Computed values

compound; symmetry; case; method; lattice thermal conductivity in its best direction at 300 K by the Boltzmann equation in HSE06 [W/(m K)]; mean lattice thermal conductivity with one isotope of each element at 300 K by the Boltzmann equation in HSE06 [W/(m K)]; share of the heat-carrying phonons' scattering that is by four-phonon collisions at 300 K by the Boltzmann equation in HSE06 [%]; free path beyond which half of the heat is carried at 300 K by the Boltzmann equation in HSE06 [nm]; lattice thermal conductivity along a at 300 K by the Boltzmann equation in HSE06 [W/(m K)]; lattice thermal conductivity along b at 300 K by the Boltzmann equation in HSE06 [W/(m K)]
MgGeAs2; I-42d; temperature: 300; hybrid DFT (HSE06); 17.16; 16.13; 9.7; 176.2; 15.05; 15.05